Calculated properties

r2SCAN run on amorphous 5:1:6 indium-gallium-zinc oxide, O atom (bonded to 1 In, 1 Ga and 1 Zn; 1.81 Å from the defect) at interstitial H (charge -1; as a hydroxyl; nearest metals Zn at 2.6 Å, In at 2.7 Å, Ga at 2.8 Å, Zn at 2.8 Å and In at 2.8 Å) (remark: such values missed their lab check; a learned potential made the glass; it may ionize in a larger cell; metals trap two of the electrons, and in HSE06 such forms are almost never as stable as charge +1) finished: quadrupole coupling C_Q of ¹⁷O = 3.83 MHz, field-gradient asymmetry η = 0.48
LAK on r²SCAN geometries run on amorphous 1:1:2 indium-gallium-zinc oxide, O atom (bonded to 2 Ga and 1 Zn; 3.11 Å from the defect) at an O vacancy with one H 2.2 Å away (charge -1; as H on metal; the missing O was bonded to 2 Ga and 1 Zn; the metals nearest to the vacant site are Ga at 1.6 Å, Zn at 1.7 Å, Ga at 2.7 Å, Zn at 3.1 Å and Zn at 3.2 Å) (remark: such values missed their lab check; a learned potential made the glass; metals trap two of the electrons, and in HSE06 such forms are almost never as stable as charge +1; includes a lasting rearrangement of the glass) finished: quadrupole coupling C_Q of ¹⁷O = 3.86 MHz
transition-state theory on HSE06-D3(BJ)//r²SCAN+rVV10 run on dimerized Ge(100)-(2×1) with one SH at the same end of every dimer in the row and one H at the opposite end, etch step (*Ge)2(*GeH)Ge(SH) + HBr(g) → (*Ge)2(*GeH)GeBr + H2S(g) (HBr replacing SH), at the Ge that starts bonded to S at 2.27, Ge at 2.45, Ge at 2.46 and Ge at 2.51 Å, whose 2.27 Å bond breaks, 1.28 nm² cell (remark: r2SCAN+rVV10 missed its lab check on barriers) finished: log10 of the rate of crossing the barrier in s⁻¹ (from the gas at 1 Torr, per free site, 25 °C) = -3.1, log10 of the rate of crossing the barrier in s⁻¹ (from the gas at 1 Torr, per free site, 250 °C) = -0.9, log10 of the rate of crossing the barrier in s⁻¹ (from the gas at 1 Torr, per free site, 600 °C) = 0.4, log10 of the rate constant of crossing the barrier in s⁻¹ (from the adsorbed state, 25 °C) = 0.2, log10 of the rate constant of crossing the barrier in s⁻¹ (from the adsorbed state, 250 °C) = 5.4, log10 of the rate constant of crossing the barrier in s⁻¹ (from the adsorbed state, 600 °C) = 8.2
r²SCAN ΔSCF on r²SCAN+rVV10 geometries run on hydroxylated wurtzite ZnO(0001) (5.6 bridging OH/nm²), surface O atom (bonded to 3 Zn, and to Zn of the adsorbate; level with the adsorbate-free surface's top heavy atom) beside the adsorbed product of the step O-H* + ZnMe2 → O-ZnMe* + CH4, coverage 0.92 per nm² (remark: its lab check passed, but had no case like this; the slab has an unscreened polarization field; the product may have lower forms) finished: final-state (screening) part of the O 1s shift (relative to the substrate's own line) = -0.05 eV
rev-vdW-DF2 run on CCHCHCHCCHCHC* dissociation into CHCHCCHCHC* and CHC* on Pt(111) (remark: not checked against measurements) finished: reaction energy (each species adsorbed separately) = 0.69 eV
r²SCAN+rVV10//rev-vdW-DF2 run on solid Gd(C9H15O2)3(phen) (C9H15O2 has SMILES CC(C)C(=O)C=C([O-])C(C)C), molecular crystal, space group P21/c, 4 formula units per primitive cell, hypothetical packing copied from the Dy analogue (remark: the same calculation in rev-vdW-DF2 missed its lab check on differences between like compounds) finished: static sublimation energy (no vibrations) = 207.2 kJ/mol, sublimation enthalpy at 298 K (estimated as the static energy minus 2RT) = 202.3 kJ/mol
B3LYP-D4/C-PCM run on the second transition state in the aqueous cleavage of the Si-O bond of SiH2(GeH3)-OH (a cluster model of SiGe) by HF2⁻, 3 further explicit waters, etchant at 1 mol/L, associative path; at this point: 2 H transfers finished: Si-O distance (bond to the leaving group) = 1.890 Å, magnitude of the imaginary frequency = 600 cm-1
harmonic transition-state theory on r²SCAN+rVV10//rev-vdW-DF2 run on splitting of surface-bound AlI₃ into surface-bound AlI₂ and I on the Al/Ni-terminated (110) face of NiAl already carrying 7.5 adsorbed chlorine atoms per square nanometer, 0.94 nm² cell (remark: the same calculation in rev-vdW-DF2 missed its lab check on clean surfaces' barriers; it may split as it lands; the saddle has no imaginary mode on a rigid slab; may be too fast, as any rise to the separated fragments isn't counted) finished: log10 of the forward rate constant in s⁻¹ (200 °C) = 7.8, log10 of the forward rate constant in s⁻¹ (300 °C) = 8.6, log10 of the forward rate constant in s⁻¹ (400 °C) = 9.2
G0W0@ωB97X-D3(BJ)//ωB97X-D3(BJ) run on gaseous HfEtCl3, name: trichloro(ethyl)hafnium (remark: not checked against measurements) finished: binding energy of occupied level 1 (counted from the highest, with levels of like energy grouped) = 10.1 eV, binding energy of occupied level 2 (counted from the highest, with levels of like energy grouped) = 11.9 eV, binding energy of occupied level 3 (counted from the highest, with levels of like energy grouped) = 12.2 eV, binding energy of occupied level 4 (counted from the highest, with levels of like energy grouped) = 12.6 eV, binding energy of occupied level 5 (counted from the highest, with levels of like energy grouped) = 13.0 eV, binding energy of occupied level 6 (counted from the highest, with levels of like energy grouped) = 13.3 eV
r2SCAN run on molybdenum in Im3̄m, substitutional Al-S pair (both on Mo sites), 108-site supercell, 3.08 Å apart, on lattice sites 2.73 Å apart, sharing no host neighbours finished: change in the relaxation volume on pairing = 1.2 Å³, largest displacement of a host atom = 0.06 Å, Bader charge of Al = 0.92 e, shortest Al-Mo distance = 2.75 Å, displacement of Al off the lattice site = 0.00 Å, Bader charge of S = -1.04 e
LAK with a full core hole on r²SCAN geometries run on amorphous gallium zinc oxide with an atomic Ga:Zn ratio of 1:2, O atom (neighbours Ga at 1.89 Å (which has 3 O), Ga at 1.89 Å (5 O), Zn at 1.96 Å (4 O); 3.18 Å from the defect) at an O vacancy (charge 0; the missing O was bonded to 2 Ga and 1 Zn; nearest metals Zn at 1.5 Å, Ga at 1.9 Å, Ga at 2.4 Å, Ga at 2.9 Å and Zn at 3.2 Å) (remark: such values missed their lab check; a learned potential made the glass; includes a lasting rearrangement of the glass) finished: shift of the onset of the O K-edge absorption (relative to the same atom without the defect) = -0.63 eV, shift of the centroid of the O K-edge absorption (relative to the same atom without the defect) = 0.15 eV
PBEsol on r²SCAN geometries run on tantalum diboride in P6/mmm, point defect Ptᵢ (remark: not checked against measurements; it pushes an atom of B off its site) finished: solution energy (against bulk Pt) = 6.69 eV
LAK on r²SCAN geometries run on amorphous 10:1:1 indium-gallium-zinc oxide, Ga atom (bonded to 5 O; 2.29 Å from the defect) at interstitial H (charge -1; as H on metal; nearest metals In at 1.8 Å, Ga at 2.3 Å, In at 2.9 Å, In at 2.9 Å and In at 3.7 Å) (remark: such values missed their lab check; a learned potential made the glass; usually not the lowest form at this charge; the sign means little, as η is near 1) finished: quadrupole coupling C_Q of ⁷¹Ga = 17.8 MHz
PBEsol run on cobalt at the coincidence-lattice interface between the (111) face of Rh and the (0001) face of Ti, one solute atom per 1.00 nm², matched at 16:13 surface cells, rotated by 13.9°, Ti strained by 1.6% and 1.6% (remark: not checked against measurements; an idealized interface, with no sites tried inside the Ti; a lower structure may exist) finished: segregation energy from a substitutional site in bulk Rh (negative if bound) (most stable site) = -0.07 eV
HSE06 run on zincblende gallium phosphide in F4̄3m, point defect Ga_{P}, in its lowest form at each charge (remark: not checked against measurements) finished: transition level above the valence band top at a hydrostatic volume change of -1.5% (-1/-2) = 1.220 eV, transition level above the valence band top at a hydrostatic volume change of +1.5% (-1/-2) = 1.205 eV, transition level above the valence band top at -2% biaxial strain in the (001) plane in the most favourable orientation (-1/-2) = 1.215 eV, transition level above the valence band top at +2% biaxial strain in the (001) plane in the most favourable orientation (-1/-2) = 1.127 eV, transition level above the valence band top at -1% strain under uniaxial stress along [110] in the most favourable orientation (-1/-2) = 1.203 eV, transition level above the valence band top at +1% strain under uniaxial stress along [110] in the most favourable orientation (-1/-2) = 1.196 eV
TASK on r²SCAN geometries run on crystalline germanium (Fd-3m) with 6.8×10²⁰ cm⁻³ of oxygen impurities occupying 1.56% of the lattice sites, periodic array of neutral dopants, at the undoped r2SCAN lattice, site symmetry mm2, no spin-orbit coupling, conduction band edge taken at L (remark: not checked against measurements; another form is close in energy, and other methods may prefer it; its carriers are neither clearly free nor bound) finished: shift on doping of the lowest level into which the conduction band edge splits = -0.185 eV, spectral weight of the lowest level into which the conduction band edge splits = 16 %, shift on doping of the second-lowest level into which the conduction band edge splits = -0.016 eV, spectral weight of the second-lowest level into which the conduction band edge splits = 10 %, shift on doping of the third-lowest level into which the conduction band edge splits = 0.076 eV, spectral weight of the third-lowest level into which the conduction band edge splits = 24 %
BEEF-vdW on rev-vdW-DF2 geometries run on hydroxylated monoclinic ZrO₂(1̄11) with 4.5 bridging OH per nm², ordered monolayer of the silanetriol C18H40O3Si (O-H* + R-Si(OH)3 → O-Si(OH)2R* + H2O, R = octadecyl) (remark: this kind of calculation missed its lab check; the silanes aren't cross-linked; at one density or more, includes a rearrangement of the surface; at one density or more, protons moved, so the layer isn't quite the equation's product) finished: packing density with the lowest energy per molecule (out of 2.25 and 4.51) = 2.25 molecules/nm²
r²SCAN+rVV10 run on AlN (wurtzite), Zn content 8.33% and Ti content 8.33% of cation sites, (0001) film at -1% biaxial strain, one quasi-random Al40Zn4Ti4N48 cell, uniform polarization reversal through the layered hexagonal structure finished: mean travel of the anions relative to the cations = 1.200 Å, effective charge of an anion over its travel = -2.96 e
r²SCAN+rVV10 run on 2-atom Mn cluster on clean Si(100), p(2×2) asymmetric-dimer reconstruction, lowest heaped or upright form (remark: may include a change of the surface itself; an atom lies within the surface) finished: shortest Mn-Mn distance within the cluster = 2.58 Å, shortest distance to a surface Si atom = 2.46 Å, net Bader charge on the cluster = 1.22 e, net Hirshfeld spin moment on the cluster = 8.3 μB, adhesion energy against the free cluster frozen in this shape (positive if bound) = 4.81 eV
r²SCAN on HSE06 geometries run on alpha-quartz silica in P3₂21, S_{O}–Sn_{Si} pair, charge +3, spin 1/2, about C1 symmetry, nucleus: O with 2 Si at 1.61 to 1.62 Å, 2.97 Å from the atom with the most spin (remark: in a test radical the isotropic part was over 25% off the all-electron value) finished: isotropic ¹⁷O hyperfine coupling a = -13.9 MHz, axial ¹⁷O hyperfine coupling b (A∥ = a + 2b) = -4.39 MHz
PBEsol ΔSCF on HSE06 geometries run on bilayer of a-HfO₂ on top of a-SiO₂, Si atom (bonded to 4 O at 1.58 to 1.72 Å; 4.2 Å from the defect's centre; 0.9 Å into the amorphous SiO2 from the interface) at interstitial H (charge +1; 0.9 Å into the amorphous SiO2 from the interface) in a stack (remark: atoms' shifts narrowly missed their lab check; one small model of the interface; the frozen core made Si's shifts 12% too large in test molecules) finished: core-level Si 2p binding-energy shift (relative to the mean line inside the amorphous SiO2 without the defect) = -0.13 eV, initial-state part of the Si 2p shift (relative to the mean line inside the amorphous SiO2 without the defect) = 0.26 eV, final-state (screening) part of the Si 2p shift (relative to the mean line inside the amorphous SiO2 without the defect) = -0.39 eV
ωB97X-D3(BJ) run on product adduct in the gas-phase ligand-exchange reaction of Mo(CH₃)F₅ with Al(CH₃)₃ to give Mo(CH₃)₂F₄ and Al(CH₃)₂F, singlet finished: Mo-F distance (bond that the reaction breaks) = 2.15 Å, Mo-F Mayer bond order (bond that the reaction breaks) = 0.40, Al-C distance (bond that the reaction breaks) = 4.32 Å, Al-C Mayer bond order (bond that the reaction breaks) = 0.00, Mo-C distance (bond that the reaction forms) = 2.10 Å, Mo-C Mayer bond order (bond that the reaction forms) = 1.14
RPBE//r²SCAN+rVV10 run on bare amorphous Al2O3, etch step *AlCl + HCl(g) → *AlCl-Cl + H (on 1 Cl) (HCl splitting its H-Cl bond; once the site has reacted with 1 HCl), at a site with one Al that starts bonded to O at 1.71, O at 1.79, O at 1.82 and Cl at 2.11 Å, 1.11 nm² cell (remark: not checked against measurements; a lower path may exist; one patch of a glass that a learned potential made; other bonds change too; the product isn't quite the equation's) finished: reverse barrier = 0.78 eV
TASK run on a Ga vacancy near the interface of pseudomorphic Al0.5Ga0.5N on GaN(0001), 3.6 Å into the GaN from interface 1, the Ga face, (0001), of GaN against Al0.5Ga0.5N, at a site bonded to 4 N (remark: one site in one model; the defect moves or rebonds away from this site; the same calculation in HSE06 missed its lab check) finished: transition level above valence band of GaN (+3/0) = 0.07 eV